- Rh2NiSn (space group Fm-3m), (110) surface, 6.5 Å film: r²SCAN computed E$_{g}$ 0.00 eV
- Cr$_{2}$AlC (chromium aluminium carbide) (space group R3m, #160): HISS computed E$_{g}$ 0.00 eV; vs lab value: Cr2AlC (MAX phase): band gap 0 eV (metallic, no gap)
- MgSbSe2Br, (110) film, about 11 Å thick (on the ordered crystal's own axes), with Cl for the outermost Br: GGA-PBEsol computed E$_{g}$ 1.58 eV
- NiCoIr$_{2}$Zr$_{2}$Hf$_{2}$ (space group P$\bar{4}$m2, #115): HSE12s computed E$_{g}$ 0.00 eV
- Al$_{2}$CuTi(11$\bar{2}$0) slab (space group R$\bar{3}$m, #166), film thickness 4.2 Å: HSE computed E$_{g}$ 0.00 eV
- SrCl$_{4}$(1 0 0) slab (space group P$\bar{1}$, #2), film thickness 10.2 Å: PBEsol+D3(BJ) computed E$_{g}$ 2.45 eV
- η-Ta2N3 (space group Pnma): HISS computed E$_{g}$ 0.00 eV
- ZnMn$_{2}$Zr$_{3}$(1 1 0) slab (space group P4/mmm, #123), film thickness 4.5 Å: GGA-PBEsol computed E$_{g}$ 0.00 eV
- Pt$_{4}$Rh$_{4}$Ru, (100) slab, ~8 Å thick, indexed on the ordered crystal's axes, outermost Pt replaced by Pd: AM05 computed E$_{g}$ 0.00 eV
- LaOH(1 1 0) slab (space group F$\bar{4}$3m, #216), film thickness 11.9 Å: r²SCAN computed E$_{g}$ 3.61 eV
- OsCs$_{2}$O$_{2}$Cl$_{4}$(1 0 0) slab (space group I4/mmm, #139), film thickness 7.2 Å: HISS computed E$_{g}$ 4.25 eV
- TiNbSi4 (space group C2/m), (100) surface, 13.6 Å film: HSE computed E$_{g}$ 0.00 eV
- Zn$_{2}$KCsSbP (space group C2/m, #12): HSE computed E$_{g}$ 1.07 eV
- WNbS$_{3}$Se (space group Pm, #6), 2D slab, thickness of 2 layers: r²SCAN+rVV10 computed E$_{g}$ 0.00 eV
- ordered CdS$_{0.4}$Te$_{0.6}$(1 0 0) slab (space group Imm2, #44), film thickness 8.8 Å: HSE computed E$_{g}$ 2.35 eV
- AgCaGe$_{2}$, (010) slab, ~8 Å thick, indexed on the ordered crystal's axes, outermost Ag replaced by Au: HSE computed E$_{g}$ 0.00 eV
- CuNi$_{2}$Hf(1 0 0) slab (space group I4/mmm, #139), film thickness 3.8 Å: HSE computed E$_{g}$ 0.00 eV
- CuCa$_{3}$N$_{2}$O(1 1 0) slab (space group P4/mmm, #123), film thickness 9.8 Å: r²SCAN computed E$_{g}$ 0.00 eV
- AlAg$_{2}$(1 0 1) slab (space group P4/nmm, #129), film thickness 11.1 Å: HSE computed E$_{g}$ 0.00 eV
- Ti$_{2}$GeO$_{6}$(0 0 1) slab (space group C2/c, #15), film thickness 10.1 Å: LDA computed E$_{g}$ 2.74 eV
- Ni3InAl2 (space group P4/mmm), (110) surface, 8.3 Å film: GGA-PBEsol computed E$_{g}$ 0.00 eV
- ZnBeS$_{2}$ (space group Pmn2$_{1}$, #31): GGA-PBEsol computed E$_{g}$ 2.70 eV
- Ni$_{3}$Co$_{2}$ (space group I4/mmm, #139): HSE computed E$_{g}$ 0.00 eV
- FrAsH (space group C2/m, #12): HSE computed E$_{g}$ 0.99 eV